First-principles data

Within rev-vdW-DF2, solid Cu3(C9H24N3Si2)2(hmds) (C9H24N3Si2 has SMILES CN(C)C(=N[Si](C)(C)C)[N-][Si](C)(C)C) (molecular crystal, space group C2/c, 2 formula units per primitive cell) (remark: this method missed its lab check on differences between like compounds) is found to have a change in zero-point energy on sublimation of -2.7 kJ/mol.
An N atom (bonded to 2 C and Hf; N-C 1.45 Å, N-Hf 2.08 Å) of intact adsorbed Hf(NEtMe)4 on amorphous InGaZnO4 with 6.9 OH per nm² (coverage 0.43 per nm²) was studied in r²SCAN on r²SCAN+rVV10 geometries (remark: one small patch, and a learned potential made the glass; the surface is metastable, as it has a lower form; at best metastable, as a reacted form is lower), where its Bader charge of N (ground state) equals -1.28 e, its Bader charge of N (with the core hole, counting its charge) equals -1.20 e and its adsorbate's gain of Bader electrons with the core hole (which overstates the charge transfer) equals 0.13.
TS3 of the aqueous Si(NHSiH3)2F-NHSiH3 + H2O reaction assisted by H3PO4 (Si–N cleavage, cluster model of SiN_x) (3 further explicit waters, etchant at 1 mol/L, associative path; at this point: H transfer) was studied in ωB97M-V/SMD//B3LYP-D4, where its Si-N Wiberg bond order (bond to the leaving group) equals 0.44 and its intrinsic atomic orbital charge on the leaving N equals -0.94 e.
zinc blende Zn0.67Mg0.33O with Ce on 2.08% of the cation sites and compensating vacancies on 2.08% of the cation sites (stress-free, one quasi-random Zn30Mg16CeO48 cell) was studied in PBEsol (remark: not checked against measurements), where its lattice constant a equals 4.557 Å.